First-principles data

CaSiO3-walstromite was studied in DD-r2SCANH, where its excess of the least direct gap over the band gap by DD-r2SCANH equals 0.00 eV. Ba2InGaO5 (barium indium gallium oxide) [Imma] was studied in DD-r2SCANH with spin-orbit coupling, where its excess of the least direct gap over the band gap by DD-r2SCANH equals 0.00 eV. Within DD-r2SCANH, NaDyS2 (sodium dysprosium sulfide) [R-3m] (remark: 4f levels left out) is found to have an excess of the least direct gap over the band gap by DD-r2SCANH of 0.92 eV. HgCd4Te5 [I-4] was studied in DD-r2SCANH with spin-orbit coupling, where its excess of the least direct gap over the band gap by DD-r2SCANH equals 0.00 eV.